Computed values

Task: estimate the DFT (r2SCAN) result for In2O3 (cubic, Ia-3) with 6.25% B occupancy of the In sublattice (1.9×10²¹ cm⁻³) (periodic array of neutral dopants, site beside 6 O, at the undoped r2SCAN lattice, site symmetry 1) (remark: not checked against measurements; another form is close in energy, and other methods may prefer it).
Answer: mean NN distance d_NN of B 2.291 Å, shortest nearest-neighbour bond length at the boron atom 1.395 Å, longest B nearest-neighbor bond length 3.337 Å, displacement Δr of B relative to the host lattice site 1.05 Å, mean bond distance between the atom to be replaced and its first neighbours in the perfect host crystal 2.189 Å and mean Δa/a_0 (free cell) -0.281 %

Task: estimate the DFT (r2SCAN) result for B-substituted Si3Ge (P-4m2, 1.04% of Si atoms replaced, dopant density 3.8×10²⁰ cm⁻³) (ordered alloy, periodic array of neutral dopants, site beside 4 Si, at the undoped r2SCAN lattice, site symmetry -42m) (remark: not checked against measurements; another form is close in energy, and other methods may prefer it).
Answer: mean NN distance d_NN of B 2.095 Å, displacement Δr of B relative to the host lattice site 0.00 Å, mean bond distance between the atom to be replaced and its first neighbours in the perfect host crystal 2.362 Å, mean Δa/a_0 (free cell) -0.230 %, relative c-axis expansion expected on cell optimization -0.198 % and fractional change in lattice spacing normal to c if the supercell were relaxed -0.245 %